DFT results

- [Co(C2H7O7P2)(H2O)4]2+ cation in aqueous media, octahedral, singlet, ligand bound by 2 phosphoryl O, protonated at alcohol O and phosphoryl O ×3; ligand, in any protonation state: 1-hydroxyethane-1,1-diphosphonate: B3LYP-D4/C-PCM with 12 explicit outer waters (remark: a species may have a lower form) Co–O(ligand phosphoryl) bond distance (mean) 1.904 angstrom, mean bond length ⟨Co–Ow⟩ 1.918 angstrom, number of H-bonds donated to outer-shell waters 10, H-bond count with outer waters (solute as acceptor) 4